F at the Σ5 (001) twist grain boundary in fcc Rh, substituting for Rh, 1.38 solute atoms per nm² by r2SCAN -> smallest distance between an fluorine atom and any rhodium atom 2.07 Å, Bader charge of the F solute -0.68 e, GB expansion along the plane normal, referenced to the clean GB -0.02 Å